Simulation summary

ordered Ge0.5Si4.5C in Pmm2, +1.6% uniaxial deformation along [100]; HSEsol; mean atomic volume 16.4 Å³/atom
Bi2SnZn in I-42d; r2SCAN+rVV10; mean atomic volume 34.1 Å³/atom